Calculations on Cu substituting for Si at the (112)[1-10] symmetric tilt grain boundary in C11b WSi2 (one solute atom per 0.82 nm²) with RPBE (remark: not checked against measurements) yield a lowest segregation energy, referenced to a substitutional site in bulk WSi2 (negative values favour segregation) of -0.37 eV.
With r2SCAN meta-GGA, we obtain for P occupying Si sites at the coincidence-lattice interface of tetragonal WSi2(110) against Ti-terminated TiN(111) (0.71 nm² of interface per solute atom, surface cell ratio 4:9, relative rotation 0.2°, residual TiN strain 1.2% / 0.4%) (remark: not checked against measurements; an idealized interface, with no sites tried inside the TiN) a lowest segregation energy, referenced to a substitutional site in bulk WSi2 (negative values favour segregation) of -0.82 eV.